With r2SCAN+rVV10, we obtain for ZrSiSe(001) (P4/nmm)/Bi$_{12}$SiO$_{20}$(100) (I23) (remark: this method failed a lab check: work of separation) a work of separation of 0.39 J m-2.

Calculations on the Au(111)–Sc$_{2}$O$_{3}$(110) interface with r2SCAN+rVV10 (remark: this method failed a lab check: a work of adhesion's change between two substrates) yield a work of separation of 0.91 J m-2, an adhesion energy W$_{ad}$ (capped at twice the metal's surface energy) of 0.91 J m-2 and a wetting angle θ of 105 deg.

With r2SCAN, we obtain for In in place of Ge or Si at the interface of NiSi0.5Ge0.5(010) on Si0.5Ge0.5(001) (1.62×10¹⁴ per cm²) (remark: the Fermi level reaches a band edge; an idealized interface; this method failed its lab check) a barrier height for electrons (Φ$_{B}$,n) of 0.57 eV and a Schottky barrier height to p-type material, φ$_{Bp}$ of 0.03 eV.

Calculations on Fm-3m TiC(100) on I4/m Nb5Te4(110) with r2SCAN+rVV10 yield a work of separation of 0.83 J m-2, a shortest film–substrate distance of 2.20 Å and a work function of the film minus that of the substrate of 0.49 eV.

Calculations on Bi$_{3}$Co on an a-Al$_{2}$O$_{3}$ substrate with r2SCAN (remark: a learned potential made the glass; this method failed a lab check: effective work function on HfO₂) yield an effective work function of the metal on the dielectric of 4.309 eV.

With r2SCAN, we obtain for a NiB contact to ZnS(001) a γ$_{int}$ of 1.39 J m-2.

Calculations on crystalline Be on an a-ZrO$_{2}$ substrate, with 2 interfacial O atoms per nm² with r2SCAN with HSE06 band edges (remark: a learned potential made the glass; doubtful) yield a p-type Schottky barrier of 3.94 eV.

With r2SCAN, we obtain for a PtSi contact to Si(001), with Sb segregated at the interface a γ$_{int}$ of 0.78 J m-2.

Calculations on a WSi$_{2}$ contact to AlGaN$_{2}$(10-10) with r2SCAN yield a γ$_{int}$ of 2.26 J m-2.

With dielectric-dependent PBE0, we obtain for the a-Sc$_{0.9}$Hf$_{0.1}$O$_{1.55}$–InP interface (remark: a learned potential made the glass; this method failed its lab check) a calculated band gap of the dielectric of 5.847 eV.

With a dielectric-dependent hybrid+SOC, we obtain for the β-Al$_{1.25}$In$_{0.25}$Ga$_{0.5}$O$_{3}$/β-Ga$_{2}$O$_{3}$ interface, strained to β-Al$_{1.25}$In$_{0.25}$Ga$_{0.5}$O$_{3}$ (−201) a conduction band step from the first layer to the second layer of -0.765 eV, a calculated bandgap of the first layer of 6.013 eV and a calculated bandgap of the second layer of 5.153 eV.

Calculations on the β-Al$_{1.25}$In$_{0.5}$Ga$_{0.25}$O$_{3}$/β-(Al$_{x}$Ga$_{1-x}$)$_{2}$O$_{3}$ (x = 0.25) interface, strained to β-Al$_{1.25}$In$_{0.5}$Ga$_{0.25}$O$_{3}$ (010) with a dielectric-dependent hybrid+SOC (remark: this method failed a lab check: barrier for holes) yield a valence band step from the second layer to the first layer of -0.232 eV.

Calculations on the CdSnP$_{2}$(110) (I-42d)/AlInAs$_{2}$(112) (P-4m2) [zincblende (110)] heterointerface, lattice match 2 with HSE06 (remark: not checked against measurements) yield a valence band step from the substrate to the film of -0.18 eV and a conduction band step from the substrate to the film of -0.39 eV.

With HSE06+SOC, we obtain for the Al$_{x}$Ga$_{1-x}$N (x = 0.4375)/In$_{x}$Al$_{1-x}$N (x = 0.125) interface, strained to GaN (0001) (remark: this method failed a lab check: barrier for holes) a valence band step from the second layer to the first layer of 0.200 eV.

Calculations on the AlInP$_{2}$(112) (P-4m2) [zincblende (110)]/Ge(110) (Fd-3m) heterointerface, lattice match 2 with HSE06 (remark: not checked against measurements) yield a valence band step from the substrate to the film of -1.18 eV and a conduction band step from the substrate to the film of 0.29 eV.

With r2SCAN+rVV10, we obtain for BeTe(110) (F-43m)/CaMg$_{2}$N$_{2}$(10-11) (P-3m1) a work of separation of 0.54 J m-2, a shortest film–substrate distance of 1.55 Å and an interface dipole of 1.10 eV.

With r2SCAN, we obtain for a HfIr$_{3}$ contact to InP(001) a γ$_{int}$ of 0.24 J m-2.

Calculations on a PtCoO$_{2}$ contact to 6H-SiC(000-1) with r2SCAN yield a γ$_{int}$ of -4.48 J m-2.

Calculations on the KZnF$_{3}$(100) (Pm-3m)/Bi$_{2}$O$_{2}$Se(103) (I4/mmm) heterointerface with r2SCAN+rVV10 with HSE06 band edges yield a valence band step from the substrate to the film of -2.06 eV.

With r2SCAN with HSE06 band edges, we obtain for a SrSi contact to Si(111), with Cl segregated at the interface (remark: this method failed its lab check) an n-type Schottky barrier of 0.73 eV and a p-type Schottky barrier of 0.39 eV.

Calculations on ScSi on CdTe(110) with r2SCAN yield a γ$_{int}$ of -0.03 J m-2.

With r2SCAN+rVV10, we obtain for Cu(111) (Fm-3m)/CdAs$_{2}$(100) (I4$_{1}$22) a shortest film–substrate distance of 2.28 Å and an interface dipole of 1.05 eV.

With r2SCAN with HSE06 band edges, we obtain for an α-FeSi$_{2}$ contact to Si(110), with Pt segregated at the interface (remark: this method failed its lab check) an n-type Schottky barrier of 0.69 eV and a p-type Schottky barrier of 0.43 eV.

Calculations on the InP/In$_{x}$Al$_{1-x}$As (x = 0.6875) interface, strained to InP (001) with HSE06+SOC yield a conduction band step from the first layer to the second layer of -0.039 eV, a valence band step from the second layer to the first layer of -0.342 eV, a calculated bandgap of the first layer of 1.384 eV and a calculated bandgap of the second layer of 1.003 eV.